DFT results

According to DFT (PBEsol), Mg5S3Se2 (space group Cm) (-1.2% biaxial strain in the (001) plane) has a frequency of the lowest Γ-point optical mode (negative values denote imaginary frequencies) of 59.24 cm-1, an average high-frequency dielectric constant of 4.415 and a directionally averaged long-wavelength refractive index of 2.101. At the vdW-DF-cx+U level, Ba3CaFe2O9 (space group P-3m1) (remark: not the ground state) shows a largest on-site spin moment of 2.876 μ_B. At the r2SCAN meta-GGA level, Rh2 W1 (space group Immm) shows an electron-phonon coupling constant λ of 0.704 and a 300 K electron mean free path of 4.718 nm. According to PET-OMat-S (machine-learned potential), Co1 Ni3 Sn1 Y1 (space group P2/m) has a shear modulus (VRH average) of 61.10 GPa, a VRH Young's modulus of 159.2 GPa, a maximum phonon frequency at Γ (simulation cell) of 309.4 cm-1, a mixing energy relative to YNi$_4$Sn and YCo$_4$Sn in the Cmmm structure of 8.712 meV per atom, an isotropic Poisson ratio (VRH) of 0.303 and an isotropic aggregate V$_P$ of 5.176 km/s. According to MVS, BaSrCaFeO5 (space group Imm2) (at 8 GPa) (remark: doubtful) has a largest on-site spin moment of 3.408 μ_B. At the PET-OMAD-S (machine-learned potential) level, C2 S1 Sc4 Se1 (space group P-6m2) shows an elastic stiffness c44 of 94.37 GPa, an isotropic Poisson ratio (VRH) of 0.202, an isotropic aggregate V$_P$ of 7.472 km/s, an aggregate shear-wave velocity V$_S$ of 4.566 km/s and a Debye temperature from elastic constants of 603.8 K. At the HSE03 level, Cd1 La1 Li1 Sc1 (space group F-43m) shows a frequency of the lowest Γ-point optical mode (negative values denote imaginary frequencies) of 103.8 cm-1. According to r2SCAN meta-GGA, half-Heusler TiPtGe (+1% uniaxial strain along [111]) has an E$_{strained}$ − E$_{unstrained}$ of 1.170 meV per atom and a uniaxial stress σ (positive in tension) of 2.236 GPa. According to r2SCAN meta-GGA, cadmium diarsenide (CdAs$_2$) (space group I4$_1$22) has a K$_0$ of 45 GPa. According to DD-RSH-CAM, B2 Ba1 Ge1 O6 (space group R-3) has a calculated E$_g$^dir of 8.874 eV. According to vdW-DF-cx, Au5 Mn1 (space group P-62m) (+6.75% shear strain between [0001] and [1-100]) has a DOS within ~0.2 eV of E$_F$ of 0.441 states/eV per atom, a near-E$_F$ spin polarization of -31.63 %, a largest on-site spin moment of 3.935 μ_B, an E$_{strained}$ − E$_{unstrained}$ of 8.054 meV per atom and a tangential stress of 2.034 GPa. At the r2SCAN+SOC level, Ge2 Hf1 Si4 Ta2 (space group C222) shows an E$_{form}$ of -0.39 eV/atom. At the MACE-MPA-0 (machine-learned potential) level, famatinite-type Cu$_3$AsSe$_4$ shows an E$_{form}$ of -0.15 eV/atom. When it is measured, the formation enthalpy is -157.2 kJ/mol (298 K, EMF). According to CHGNet 0.3.0 (machine-learned potential), La6 S1 Sb3 Se2 (space group C2/m) (remark: without LO-TO splitting) has a highest phonon wavenumber at q = 0 (without LO–TO splitting) of 168 cm-1. At the HSE06 hybrid DFT level, Rb2YScSe2S2 (space group P2/m) shows a mean separation ⟨d⟩ between selenium and its 3 closest neighbors of 2.784 angstrom and a mean separation ⟨d⟩ between sulfur and its 3 closest neighbors of 2.730 angstrom. At the HSE06 hybrid DFT level, Hg2 S1 Se1 (space group P-4m2) (remark: doubtful: it includes the strain energy of another functional's geometry) shows a mixing energy relative to HgSe and HgS in the F-43m structure of 9.230 meV per atom.